Calculated properties

Calculations on the Σ11(332) W GB co-doped with H at the large-volume substitutional site and O at interstitial position 3 with LDA (CP2K, on a learned potential's structure) yield a grain boundary specific resistivity of 2.088 fΩ m². With r²SCAN (our DFT code, on a learned potential's structure, mesh ang: 28, transmission mesh ang: 180), we obtain for a (10-12) GB in Ru with C inserted in interstice 1 a grain boundary specific resistivity of 0.668 fΩ m². With r²SCAN (CP2K, on a learned potential's structure, mesh ang: 28, transmission mesh ang: 130), we obtain for a Σ = 13 (320) copper grain boundary with O in place of the loosely packed Cu atom and a monovacancy in place of the tightly packed one a grain boundary specific resistivity of 0.706 fΩ m². Calculations on a Σ3(112) grain boundary in Mo with O at interstitial site 1 and C at interstitial site 3 with LDA (CP2K, on a learned potential's structure) yield a grain boundary specific resistivity of 1.904 fΩ m².